Simulation summary

Hg₂Ge₂PAs₃ (space group P1)
functional: mBEEF
remark: doubtful: it includes the strain energy of another functional's geometry
E − E(C2 order, 50% unlike pairs): 1.003 meV per atom

Ag₂B₂SSe₃ (space group P1), P1 ordered phase, 50% dissimilar pairs
functional: LDA
remark: doubtful: it includes the strain energy of another functional's geometry
E − E(C2 order, 50% unlike pairs): 1.324 meV per atom